Q: What does the learned potential PET-MAD, at its own relaxed structure and not DFT's give for Cd2ScAsO6 (space group #148)?
A: The volume V after geometry optimisation with a machine-learned force field is 11.09 Å³/atom, the MLFF-predicted E_form after MLFF relaxation is -1.990 eV per atom and the ML-potential decomposition energy (negative if stable, all structures relaxed with the same potential) is 35 meV/atom.

Task: estimate the the learned potential PET-MAD, at its own relaxed structure and not DFT's result for YTh2N (space group #164).
Answer: volume V after geometry optimisation with a machine-learned force field 25.52 Å³/atom, MLFF-predicted E_form after MLFF relaxation -0.696 eV per atom and ML-potential decomposition energy (negative if stable, all structures relaxed with the same potential) 294 meV/atom

Task: estimate the the learned potential PET-MAD, at its own relaxed structure and not DFT's result for Th2CuSi3 (space group #187).
Answer: volume V after geometry optimisation with a machine-learned force field 20.17 Å³/atom, MLFF-predicted E_form after MLFF relaxation -0.714 eV per atom and ML-potential decomposition energy (negative if stable, all structures relaxed with the same potential) 38 meV/atom

Q: What does the learned potential PET-MAD, at its own relaxed structure and not DFT's give for Ti2TaN3 (space group #164)?
A: The volume V after geometry optimisation with a machine-learned force field is 9.89 Å³/atom, the MLFF-predicted E_form after MLFF relaxation is -1.649 eV per atom and the ML-potential decomposition energy (negative if stable, all structures relaxed with the same potential) is 97 meV/atom.